Calculations on the (110) surface of MgSc3Ni2 (P4/mmm) (8.9 Å thin film) with MVS yield a work function Φ of 3.46 eV. With r²SCAN+rVV10, we obtain for the (110) surface of TaMn2Ge (Fm-3m) (10.4 Å thin film) a work function Φ of 4.59 eV. With r²SCAN, we obtain for the (100) surface of WRh2Cu (I4/mmm) (5.8 Å thin film) a work function Φ of 4.86 eV. With PBEsol, we obtain for the (100) surface of BaMgZnGa2 (I-4m2) (9.1 Å thin film) a work function Φ of 3.34 eV. With PBEsol, we obtain for the (010) surface of Ca2Cu2Sn (C2/c) (11.2 Å thin film) a work function Φ of 3.31 eV. With r²SCAN, we obtain for a (110) film of LaCoPdP2 (about 8 Å thick ({100} on the underlying tetragonal axes), with Ni for the outermost Co) a work function Φ of 3.96 eV. With rev-vdW-DF2, we obtain for the (100) surface of Ti2Nb5Mo (I4/mmm) (4.6 Å thin film) a work function Φ of 4.67 eV. Calculations on the (100) surface of MgLaPd2Zn (I-4m2) (4.0 Å film) with r²SCAN yield a work function Φ of 3.55 eV. Calculations on the (100) surface of Zr2TiN (Immm) (9.9 Å film) with BEEF-vdW yield a work function Φ of 3.12 eV. Calculations on the (0001) surface of Sc4Pd2Al (R-3m) (7.3 Å thin film) with rev-vdW-DF2 yield a work function Φ of 2.89 eV. Calculations on the (100) surface of Rh2AgGa2 (P4/mbm) (7.1 Å film) with PBEsol yield a work function Φ of 4.59 eV. With r²SCAN, we obtain for the (100) surface of Ti2MoAl3 (Cmmm) (6.1 Å film) a work function Φ of 4.30 eV. With PBEsol, we obtain for the (001) surface of FeAs4 (C2/m) (4.6 Å thin film) a work function Φ of 4.66 eV. With PBEsol, we obtain for the (11-20) surface of ordered AlP0.4As0.2Sb0.4 (R3m) (6.1 Å thin film) a work function Φ of 5.08 eV. With PBEsol, we obtain for the (100) surface of FrCuF3 (I4/mcm) (6.6 Å thin film) (remark: doubtful) a work function Φ of 5.73 eV. Calculations on a film with its surfaces parallel to the (101) planes of Ca5Ag4Zn (around 7 Å thick, {510} surface in the parent cubic setting, substitutional Li on the outermost Ag sites) with rev-vdW-DF2 yield a work function Φ of 2.88 eV.